First-principles data

single Ru adatom on Cu(110) with both in-plane lattice constants reduced by 3% / r²SCAN+rVV10 (remark: the adatom is metastable, as it's lower once it enters or rearranges the surface) / nearest-neighbor Cu distance at the lowest-energy site: 2.48 Å / h_ad at the global-minimum site (zero at the clean surface's outermost atom): 1.23 Å / Bader charge in the ground-state adsorption site: -0.04 e / unsigned Hirshfeld spin moment of the adatom in its ground-state adsorption site: 2.20 Bohr magnetons